Computed values

## D022-MgAl3
hybrid DFT (HSE06) results
density of states within about 0.2 eV of the Fermi energy: 0.323 states/eV per atom
average Fermi velocity: 13.79 10⁵ m/s

## ScGaAl2N4 [P-42m]
r²SCAN+rVV10 results
reciprocal of the direction-averaged inverse hole effective mass: 2.276 m_e

## CsCu2RhCl6 [R-3], external pressure of 6 GPa
DFT (PBEsol) results
minimum optical phonon frequency ω_min at the Γ point (imaginary modes negative): 32.20 cm⁻¹

## Cd2Zn2S3Se [Pm]
DFT (PBEsol) results
aggregate shear-wave velocity VS: 2.173 km/s
θD from the mean sound velocity: 257.0 K

## Sr2CdSe2F2 [P-4m2]
DFT (PBEsol) results
remark: doubtful
reciprocal of the direction-averaged inverse hole effective mass: 0.659 m_e

## LaHfAu2Ga2 [P-6m2]
DFT (PBEsol) results
average volume per atom: 20.3 Å3/atom

## Zn2SnSiN4 [I-4]
hybrid DFT (HSE06) results
calculated minimum direct energy gap: 2.894 eV

## CsRbS [P63/mmc]
PET-OMAD-S (machine-learned potential) results
remark: without LO-TO splitting
maximum zone-center phonon frequency (no LO-TO splitting): 177 cm⁻¹